DFT results

| Crystal | Symmetry | System | Method | Remark | d<sub>min</sub>(Zr–Zr) [Å] | Smallest separation between any zirconium atom and its nearest silicon neighbour [Å] | d<sub>min</sub>(Si–Si) [Å] |
|---|---|---|---|---|---|---|---|
| zirconium disilicide (ZrSi<sub>2</sub>) | #63 | randomly distributed substitutional Zr on Si sites, 11.8 per 100 lattice sites, or 18% of the Si sites | GGA-PBEsol | the lattice partly rebuilt itself on relaxing; a cell changed shape, which a film might not allow | 2.73 | 2.53 | 2.30 |